Calculated properties

r2SCAN on HSE06 geometries gives a chromium-for-gallium substitution in beta-Ga2O3 in C2/m (charge +1, spin 1, on the Ga site with 6 O at a mean 2.00 Å, about Cs symmetry, nucleus: Ga with 4 O at 1.82 to 1.89 Å, 3.32 Å from the atom with the most spin, mean of 2 alike) (remark: the isotropic part lacks core polarization; in a test radical the isotropic part was over 25% off the all-electron value) an isotropic ⁶⁹Ga hyperfine coupling a of 22.1 MHz and an axial ⁶⁹Ga hyperfine coupling b (A∥ = a + 2b) of 1.35 MHz. r2SCAN on HSE06 geometries predicts that a copper-for-gallium substitution in wurtzite GaN (charge 0, spin 1, about Cs symmetry, nucleus: Ga with 4 N at 1.91 to 1.95 Å, 3.22 Å from the atom with the most spin, mean of 2 alike) (remark: the isotropic part lacks core polarization; in a test radical the isotropic part was over 25% off the all-electron value) has an isotropic ⁶⁹Ga hyperfine coupling a of -11.7 MHz and an axial ⁶⁹Ga hyperfine coupling b (A∥ = a + 2b) of 0.65 MHz. HSE06 hybrid DFT gives an osmium-for-gallium substitution in ZnGaInO4 in P2/m (Ga and Zn ordered in rows, charge +3, spin 1, about Cs symmetry, nucleus: Ga with 4 O at 1.83 to 1.93 Å, 3.28 Å from the atom with the most spin) (remark: the isotropic part lacks core polarization) an isotropic ⁶⁹Ga hyperfine coupling a of 14.8 MHz and an axial ⁶⁹Ga hyperfine coupling b (A∥ = a + 2b) of 1.59 MHz. PBEsol on HSE06 geometries predicts that a chlorine-for-arsenic substitution in zincblende GaAs in F-43m (charge +1, spin 1/2, about C3v symmetry, nucleus: Ga with 4 As at 2.45 Å, 4.0 Å from the atom with the most spin, mean of 3 alike) (remark: this charge is never the stable one; the isotropic part lacks core polarization) has an isotropic ⁶⁹Ga hyperfine coupling a of 144 MHz and an axial ⁶⁹Ga hyperfine coupling b (A∥ = a + 2b) of 3.93 MHz.